Computed values

## Se6 Sn2 Ti1 (R-3, No. 148)
vdW-DF-cx results
remark: doubtful: it includes the strain energy of another functional's geometry
enthalpy of formation: -0.60 eV per atom

## Li6 Lu1 P4 Y1 (C2/m, No. 12), keeping the Li6YLuAs4 lattice
HISS results
calculated minimum direct band gap: 1.269 eV